Computed values

formula	symmetry	system	functional	extinction ratio of the wire grid at 193 nm [dB]	wire-grid polarizer transmittance at 193 nm [%]
NdDyNi3P3O	P4/nmm	gap: HSE06, wavelength: 193, period: 100, width: 30, height: 150	Meep, on r2SCAN	36.1	26
zinc manganese sulfide (Zn7Mn9S16)	P-4	gap: HSE06, wavelength: 193, period: 100, width: 30, height: 150	Meep, on r2SCAN with the gap of HSE06	42.2	26
Sn16Te7O40	P1	-	Meep, on r2SCAN+rVV10 with the gap of HSE06	22.1	36
Hf2GeN4	Fd-3m	-	Meep, on r2SCAN	33.2	30
silver magnesium telluride (Ag2MgTe2)	R-3m	-	Meep, on r2SCAN with the gap of HSE06	21.2	32
orthorhombic CaGe2O5	-	-	Meep, on r2SCAN with the gap of HSE06	5.7	69
GeClF	Pnma	-	Meep, on r2SCAN with the gap of HSE06	33.9	29
copper nickel oxide (Cu2NiO4)	C2/c	-	Meep, on r2SCAN+U with the gap of HSE06	11.2	26
PbSnO3	R-3	-	Meep, on r2SCAN+rVV10 with the gap of HSE06	33.3	29
yttrium iridium hydride (YIrH6)	P3_221	-	Meep, on r2SCAN with the gap of HSE06	34.8	25
Cu3GeS4	I-42m	-	Meep, on r2SCAN+rVV10	32.1	26
palladium platinum gold oxide (Pd19Pt2Au6O30)	C2/m	-	Meep, on r2SCAN	28.6	27
In5ON4	P-3m1	-	Meep, on r2SCAN	30.1	29
TaLuPbCaO6	P2_1	gap: HSE06, wavelength: 193, period: 100, width: 30, height: 150	Meep, on r2SCAN with the gap of HSE06	35.9	22
neodymium cadmium sulfide (Nd2Cd6S9)	P31m	-	Meep, on r2SCAN with the gap of HSE06	37.0	25
AgTaO3	R-3c	-	Meep, on r2SCAN+rVV10 with the gap of HSE06	38.8	25